Calculated properties

KThPt4 (R-3m) by r2SCAN (remark: with most of the surface rearranged) → area fraction of {100} facets in the Wulff shape 0.0 %